r2SCAN+rVV10 with HSE06 band edges run on AlInP2(112) [zincblende (110)]/Li2S(110) heterointerface finished: VBO (film relative to the substrate) = 1.63 eV, CBO (film relative to the substrate) = -0.506 eV
r2SCAN+rVV10 with HSE06 band edges run on Na2HgO2(110)/AgInS2(110) heterointerface finished: VBO (film relative to the substrate) = -1.32 eV, CBO (film relative to the substrate) = 0.0212 eV
r2SCAN+rVV10 with HSE06 band edges run on Pr2O2Se(0001)/InSe(0001) [P-6m2] heterointerface (remark: 4f levels left out) finished: VBO (film relative to the substrate) = 0.988 eV, CBO (film relative to the substrate) = 2.89 eV
r2SCAN+rVV10 with HSE06 band edges run on I4/mmm Sr3Ti2O7(001) on Pm-3m SrTiO3(100) finished: VBO (film relative to the substrate) = -0.196 eV, CBO (film relative to the substrate) = -0.0789 eV
r2SCAN+rVV10 with HSE06 band edges run on 4H SiC(11-20)/GeAsSe(001) heterointerface finished: VBO (film relative to the substrate) = 0.187 eV, CBO (film relative to the substrate) = 1.05 eV
r2SCAN+rVV10 with HSE06 band edges run on InP(111)B/SrCaGe(001) heterointerface finished: VBO (film relative to the substrate) = -1.09 eV, CBO (film relative to the substrate) = -0.560 eV
r2SCAN+rVV10 with HSE06 band edges run on Li3NbO4(110)/NbRuSb(110) heterointerface finished: VBO (film relative to the substrate) = -3.66 eV, CBO (film relative to the substrate) = 0.826 eV
r2SCAN+rVV10 with HSE06 band edges run on R-3m KPrS2(0001) on P63/mmc Li3P(0001) (remark: 4f levels left out) finished: VBO (film relative to the substrate) = -1.99 eV, CBO (film relative to the substrate) = -0.200 eV
r2SCAN+rVV10 with HSE06 band edges run on Ba2ZnAs2(110)/As2Te3(001) heterointerface finished: VBO (film relative to the substrate) = 0.381 eV, CBO (film relative to the substrate) = 0.832 eV
r2SCAN+rVV10 with HSE06 band edges run on KHoS2(0001)/Ta3N5(001) heterointerface (remark: 4f levels left out) finished: VBO (film relative to the substrate) = 0.390 eV, CBO (film relative to the substrate) = 1.34 eV
r2SCAN+rVV10 with HSE06 band edges run on ZnAl2S4(100)/NaScO2(10-14) heterointerface finished: VBO (film relative to the substrate) = 0.855 eV, CBO (film relative to the substrate) = -1.52 eV
r2SCAN+rVV10 with HSE06 band edges run on NaInS2(10-11)/Y2Si2O7(110) heterointerface finished: VBO (film relative to the substrate) = 1.38 eV, CBO (film relative to the substrate) = -2.43 eV
r2SCAN+rVV10 with HSE06 band edges run on Rb2O(110)/CuInS2(110) heterointerface finished: VBO (film relative to the substrate) = 0.623 eV, CBO (film relative to the substrate) = 2.18 eV
r2SCAN+rVV10 with HSE06 band edges run on RbErO2(0001)/tetragonal BaTiO3(100) heterointerface, coincidence cell 2 (remark: 4f levels left out) finished: VBO (film relative to the substrate) = 2.56 eV, CBO (film relative to the substrate) = 4.36 eV
r2SCAN+rVV10 with HSE06 band edges run on P63/mmc SrIn2P2(0001) on Fm-3m MgO(100) finished: VBO (film relative to the substrate) = 3.25 eV, CBO (film relative to the substrate) = -2.44 eV
r2SCAN+rVV10 with HSE06 band edges run on Ag2BaSnS4(010)/Ba2PCl(0001) heterointerface finished: VBO (film relative to the substrate) = -0.662 eV, CBO (film relative to the substrate) = -1.16 eV
r2SCAN+rVV10 with HSE06 band edges run on NaF(100)/AgSbF6(100) heterointerface finished: VBO (film relative to the substrate) = -0.370 eV, CBO (film relative to the substrate) = 5.13 eV
r2SCAN+rVV10 with HSE06 band edges run on InAs(110)/BAs(110) heterointerface finished: VBO (film relative to the substrate) = -0.517 eV, CBO (film relative to the substrate) = -1.98 eV
r2SCAN+rVV10 with HSE06 band edges run on CdBr2(0001) [4H polytype]/MgF2(101) heterointerface finished: VBO (film relative to the substrate) = 2.43 eV, CBO (film relative to the substrate) = -3.32 eV
r2SCAN+rVV10 with HSE06 band edges run on PbBi2S4(100)/GeSb2Te4(0001) heterointerface finished: VBO (film relative to the substrate) = -0.992 eV, CBO (film relative to the substrate) = 0.0621 eV
r2SCAN+rVV10 with HSE06 band edges run on BiI3(0001)/cubic C(111) heterointerface finished: VBO (film relative to the substrate) = 0.426 eV, CBO (film relative to the substrate) = -2.88 eV
r2SCAN+rVV10 with HSE06 band edges run on Sr2Ta2O7(010)/Si(110) heterointerface, coincidence cell 2 finished: VBO (film relative to the substrate) = -3.68 eV, CBO (film relative to the substrate) = -0.437 eV
r2SCAN+rVV10 with HSE06 band edges run on F-43m BeSe(110) on Pna21 CdP2(100) finished: VBO (film relative to the substrate) = -0.546 eV, CBO (film relative to the substrate) = 0.672 eV
r2SCAN+rVV10 with HSE06 band edges run on CaO2(001)/SrZnO2(100) heterointerface, coincidence cell 2 finished: VBO (film relative to the substrate) = -1.54 eV, CBO (film relative to the substrate) = -0.290 eV